Calculated properties

PdAu19Tl9PbAs4P16 (No. 6) / r2SCAN meta-GGA / density 10.15 g/cm³ / energy above competing phases 23 meV/atom / cohesive energy 3.30 eV/atom / states at Fermi level 0.30 per eV per atom
InCl (No. 121) / r²SCAN+rVV10 / density 4.45 g/cm³ / energy above competing phases 29 meV/atom / cohesive energy 2.96 eV/atom [observed: InCl (P213): density 4180 kg/m³ (298 K), cohesive energy 2.95 eV per atom]
ZnAlCrS4 (No. 74) / r2SCAN meta-GGA / density 3.61 g/cm³ / energy above competing phases -2 meV/atom / cohesive energy 4.05 eV/atom
LiSr3GaAs2S2 (No. 10) / r2SCAN meta-GGA / density 4.09 g/cm³ / energy above competing phases 1 meV/atom / cohesive energy 4.00 eV/atom
BaHfP2 (No. 122) / r2SCAN meta-GGA / density 5.21 g/cm³ / cohesive energy 4.94 eV/atom
KY2PTe2 (No. 164) / r²SCAN+rVV10 / density 4.62 g/cm³ / energy above competing phases 52 meV/atom / cohesive energy 4.71 eV/atom
CaScMg7Sn (No. 123) / r2SCAN meta-GGA / density 2.55 g/cm³ / energy above competing phases 100 meV/atom / cohesive energy 2.26 eV/atom / states at Fermi level 0.49 per eV per atom
defect pyrochlore CsW2O6 / r2SCAN meta-GGA / density 7.19 g/cm³ / energy above competing phases 28 meV/atom / cohesive energy 6.09 eV/atom / states at Fermi level 0.49 per eV per atom